According to HSE06, Y8CSe3S4 (R-3m) has a mean density of states in a window of roughly ±0.4 eV centred on E_F of 0.293 states/eV per atom.
According to r²SCAN, MnIr5 (Cmmm) has a mean density of states in a window of roughly ±0.2 eV centred on E_F of 0.784 states/eV per atom, a spin polarisation of the electronic states near the Fermi level of 29.31 % and a maximum local spin moment of 3.228 Bohr magnetons.
At the evGW0@r2SCAN level, a (100)-oriented K2SnBr4 surface (C2/m) (6.2 Å thick) shows a computed smallest valence-to-conduction band gap at the same k-point of 5.725 eV.
At the PBEsol level, a (110)-oriented NbRuNiAl surface (F-43m) (8.6 Å thick) shows a mean density of states in a window of roughly ±0.2 eV centred on E_F of 0.764 states/eV per atom.
At the PBEsol level, a (100)-oriented Sc4Ru3Co surface (I4/mmm) (11.1 Å thick) shows a WF of 4.11 eV.
According to HSE12, CoMoP2 (P63/mmc) has a computed E_gap of 0.00 eV.
At the LDA level, Cu10Sn5Te13I2 (P1) (widely separated impurity pair) (remark: doubtful: the average over energy may be far from the value at the Fermi level itself, and can even change the other way) shows a mean density of states in a window of roughly ±0.4 eV centred on E_F of 0.344 states/eV per atom.
At the HSE06 level, Y2Au4Zn5 (Fmmm) shows a mean density of states in a window of roughly ±0.4 eV centred on E_F of 0.283 states/eV per atom.
At the MS-B86bl level, a (100)-oriented BaNi3P2 surface (C2/m) (13.2 Å thick) shows a mean density of states in a window of roughly ±0.2 eV centred on E_F of 0.696 states/eV per atom.
At the PBEsol level, CrAl (P4/nmm) shows a mean density of states in a window of roughly ±0.4 eV centred on E_F of 0.589 states/eV per atom.
According to AM05, MgAl2Te4 (Ama2) (remark: doubtful: it includes the strain energy of another functional's geometry) has a formation energy of -0.47 eV/atom.
According to LDA, a sheet of AsP5 (remark: doubtful) has a valence band maximum below the vacuum level of 5.26 eV.